DFT results

Compound	Symmetry	System	Theory	Remark	Calculated electronic band gap [eV]
ZrPt4S4Se6	P3m1	-	HSE06+D3(BJ)	doubtful: the gap is so narrow that the bands may be crossed or inverted	0.1
AlRhCu2Ni2	Imm2	-	optB88-vdW	-	0.0
triclinic C$_4$H$_5$N$_3$O$_5$	P$\bar{1}$	external pressure of 3 GPa	HISS	-	3.8
GaNbF8	Cmmm	-	HSE06+D3	doubtful: two programs disagree under rev-vdW-DF2	5.6
rhombohedral Be$_2$Zn$_3$S$_3$Te$_2$	R3m	-	HSE06	-	1.5
rhombohedral ordered In$_{0.2}$Ga$_{0.2}$Al$_{0.6}$P	R3m	(0001) biaxial strain, ε = +2.4%	r²SCAN	-	1.5
orthorhombic AlMnSb$_2$O$_8$	Cmmm	-	HSE06	-	2.2
rhombohedral Na$_2$AgTlF$_6$	R3	-3% biaxial strain parallel to (11$\bar{2}$0), zero out-of-plane strain	HSE06	-	2.8